Computed values

Formula	Symmetry	Case	Theory	Remark	Energy relative to the R3 ordering [meV per atom]
ordered Ga0.5Al1.5O3	No. 155	-	PBEsol	-	2.004
ordered Ga1.5Al0.5O3	No. 155	R32 chemical order, 50% hetero-pairs	revPBE	doubtful: it includes the strain energy of another functional's geometry	6.240